First-principles data

[r²SCAN+rVV10] cubic TaN (100) on a tetragonal HfO2 (101) substrate, fit 2: minimum interfacial distance = 2.04 Å, interface dipole Δ = -0.338 eV